Calculated properties

melt-quenched amorphous 28.3Al₂O₃–55.3GeO₂–13.2SiO₂–3.3Ga₂O₃ (mol%)
functional: r²SCAN+rVV10
remark: a learned potential made the glass
mass density ρm: 3.591 g/cm3
elastic modulus: 89.0 GPa
average cation coordination number: 4.32
average bond length d_avg: 1.776 angstrom
formation energy: -2.43 eV/atom

melt-quenched amorphous As₃₆Ge₂₀Te₄₄
functional: r²SCAN+rVV10
remark: a learned potential made the glass
mass density ρm: 5.253 g/cm3
elastic modulus: 24.0 GPa
average CN: 2.78
average bond length d_avg: 2.591 angstrom
formation energy: 0.0838 eV/atom

melt-quenched amorphous Ge₃₅Te₄₄Se₂₁
functional: r²SCAN+rVV10
remark: a learned potential made the glass
mass density ρm: 5.066 g/cm3
elastic modulus: 21.5 GPa
average CN: 2.73
average bond length d_avg: 2.574 angstrom
formation energy: -0.0283 eV/atom

melt-quenched amorphous 46.7In₂O₃–20Al₂O₃–33.3ZnO (mol%)
functional: r²SCAN+rVV10
remark: a learned potential made the glass
mass density ρm: 5.914 g/cm3
elastic modulus: 117 GPa
average cation coordination number: 5.10
average bond length d_avg: 2.056 angstrom
formation energy: -2.11 eV/atom

a-Fe₇₁Zr₁₄Co₉Si₆
functional: r2SCAN
remark: a learned potential made the glass
mass density ρm: 7.404 g/cm3
average CN: 12.6
average bond length d_avg: 2.671 angstrom
formation energy: -0.00813 eV/atom

melt-quenched amorphous 18.3Ta₂O₅–33.1HfO₂–24.9TiO₂–23.7GeO₂ (mol%)
functional: r²SCAN+rVV10
remark: a learned potential made the glass
mass density ρm: 6.602 g/cm3
elastic modulus: 93.7 GPa
average cation coordination number: 5.53
average bond length d_avg: 1.966 angstrom
formation energy: -3.01 eV/atom

melt-quenched amorphous 76.4SiO₂–18.8CaO–4.7P₂O₅ (mol%)
functional: r²SCAN+rVV10
remark: a learned potential made the glass
mass density ρm: 2.444 g/cm3
elastic modulus: 62.2 GPa
average cation coordination number: 4.33
average bond length d_avg: 1.794 angstrom
formation energy: -2.99 eV/atom

melt-quenched amorphous 64Ta₂O₅–36La₂O₃ (mol%)
functional: r²SCAN+rVV10
remark: a learned potential made the glass
mass density ρm: 7.182 g/cm3
elastic modulus: 79.2 GPa
average cation coordination number: 6.22
average bond length d_avg: 2.190 angstrom
formation energy: -3.32 eV/atom